Calculated properties

formula & symmetry & case & functional & remark & spin population summed over all Mg atoms [electrons] & spin population summed over all O atoms [electrons] & spin population summed over all Sr atoms [electrons] & spin population summed over all Ti atoms [electrons] \\
\hline
tetragonal STO & I4/mcm & magnesium-for-titanium substitution paired with an oxygen vacancy (Mg_Ti–V_O), charge state +1, S = 1/2, at the O site coordinated by 4 Sr and 2 Ti at an average distance of 2.49 Å, approximately C1 symmetry & r²SCAN on HSE06 geometries & this charge is never the stable one; some of the distortion may be the host's own & 0.00 & 1.08 & -0.01 & -0.07 \\